Si$_{2}$Tc$_{3}$Te$_{6}$ (P-31c), constrained to the Mn$_{3}$Si$_{2}$Te$_{6}$ lattice by MS0 (remark: doubtful: a missing or small moment may come from starting with too little spin, or none) -> electronic DOS in a window of about ±0.4 eV centered on the Fermi energy 0.529 states/eV per atom
CLaNbSi$_{2}$V (P4/mmm), pressure: 10 GPa by GGA-PBEsol -> electronic DOS in a window of about ±0.4 eV centered on the Fermi energy 0.567 states/eV per atom
Ag2CuSbSe4 (Fmm2) by HSE -> electronic DOS in a window of about ±0.4 eV centered on the Fermi energy 0.138 states/eV per atom
AlCo$_{2}$GaTa$_{8}$ (P422), (001) biaxial strain, ε$_{∥}$ = -3%, ε$_{⊥}$ = 0 by HISS -> electronic DOS in a window of about ±0.4 eV centered on the Fermi energy 0.507 states/eV per atom, strain energy per atom 52.91 meV per atom, mean in-plane normal stress in the tension-positive convention -18.64 GPa
Au$_{2}$CoInPd (P3m1), +2% [0001] uniaxial strain, lateral dimensions fixed by r²SCAN -> electronic DOS in a window of about ±0.4 eV centered on the Fermi energy 0.470 states/eV per atom, largest local magnetic moment (spin contribution) 2.141 μ_B, strain energy per atom 3.898 meV per atom, uniaxial stress σ (positive in tension) 3.090 GPa
C$_{3}$MoTaTi$_{2}$ (P-1), P-1 ordering, 80% unlike pairs by r²SCAN -> electronic DOS in a window of about ±0.4 eV centered on the Fermi energy 0.416 states/eV per atom
Zr4Ta4SiGe3 (Pm), on the lattice of Zr4Mo4SiGe3 by BLYP -> electronic DOS in a window of about ±0.4 eV centered on the Fermi energy 0.551 states/eV per atom
AuHf$_{2}$Pt$_{3}$Zr$_{2}$ (Pmm2) by GGA-PBEsol -> electronic DOS in a window of about ±0.4 eV centered on the Fermi energy 0.835 states/eV per atom, relative energy E$_{rel}$ (reference: I4mm ordering) -8.662 meV per atom
Pd3Ni4 (Imm2), spins ferromagnetic by r²SCAN-L -> electronic DOS in a window of about ±0.4 eV centered on the Fermi energy 1.283 states/eV per atom, spin polarization near the Fermi level -67.00 %, largest local magnetic moment (spin contribution) 0.826 μ_B
NbRe$_{3}$Se$_{6}$Te$_{2}$ (P3m1) by OFR2 -> electronic DOS in a window of about ±0.4 eV centered on the Fermi energy 0.778 states/eV per atom
CrPd$_{2}$ (Fmmm) by r²SCAN -> electronic DOS in a window of about ±0.4 eV centered on the Fermi energy 0.810 states/eV per atom, largest local magnetic moment (spin contribution) 3.304 μ_B
B$_{4}$Fe$_{3}$Mn (Pmm2) by HSE -> electronic DOS in a window of about ±0.4 eV centered on the Fermi energy 0.233 states/eV per atom, spin polarization near the Fermi level -24.40 %, largest local magnetic moment (spin contribution) 2.957 μ_B
Fe$_{4}$Ge$_{4}$Hf$_{2}$Nb (Immm), ferromagnetic configuration by r²SCAN -> electronic DOS in a window of about ±0.4 eV centered on the Fermi energy 0.554 states/eV per atom, spin polarization near the Fermi level -34.48 %, largest local magnetic moment (spin contribution) 2.232 μ_B
4Hb-tantalum disulfide, -1.5% uniaxial strain parallel to [1-100] by r²SCAN+rVV10 -> electronic DOS in a window of about ±0.4 eV centered on the Fermi energy 0.495 states/eV per atom
Ba5SrLa2In8 (I4/mmm), +2% biaxial strain in the (100) plane, other dimensions held by vdW-DF -> electronic DOS in a window of about ±0.4 eV centered on the Fermi energy 0.742 states/eV per atom
CrRh$_{5}$V$_{2}$ (Amm2), Amm2 ordering, 50% unlike pairs by HSE -> electronic DOS in a window of about ±0.4 eV centered on the Fermi energy 0.684 states/eV per atom
Cd$_{2}$Ga$_{2}$Sn$_{3}$ (P-1), P-1 ordering, 50% unlike pairs by HSE -> electronic DOS in a window of about ±0.4 eV centered on the Fermi energy 0.376 states/eV per atom
Ba4Sn3Ge9 (Cm), -0.8% uniaxial strain along [001] by HSE03 -> electronic DOS in a window of about ±0.4 eV centered on the Fermi energy 0.366 states/eV per atom
AsNb$_{2}$P (Cm), -1.5% uniaxial strain parallel to [001] by LAK -> electronic DOS in a window of about ±0.4 eV centered on the Fermi energy 0.228 states/eV per atom
Al$_{3}$Co$_{3}$Ti$_{2}$ (R-3m), constrained to the Ti$_{2}$Al$_{3}$Pt$_{3}$ lattice by LDA (remark: doubtful: the average over energy may be far from the value at the Fermi level itself, and can even change the other way) -> electronic DOS in a window of about ±0.4 eV centered on the Fermi energy 1.009 states/eV per atom
Mo$_{3}$S$_{7}$TaTe (P3m1) by r²SCAN -> electronic DOS in a window of about ±0.4 eV centered on the Fermi energy 0.213 states/eV per atom
Au$_{2}$O$_{4}$Sc (I4$_{1}$/a) by v2-sregTM (remark: doubtful: a missing or small moment may come from starting with too little spin, or none) -> electronic DOS in a window of about ±0.4 eV centered on the Fermi energy 0.522 states/eV per atom
Zr2Nb3CrN6 (P3m1) by r²SCAN -> electronic DOS in a window of about ±0.4 eV centered on the Fermi energy 0.390 states/eV per atom, spin polarization near the Fermi level -1.63 %, largest local magnetic moment (spin contribution) 2.506 μ_B
TaTiNbMo3 (Cm) by GGA-PBEsol -> electronic DOS in a window of about ±0.4 eV centered on the Fermi energy 0.957 states/eV per atom, relative energy E$_{rel}$ (reference: P2/m ordering) -0.071 meV per atom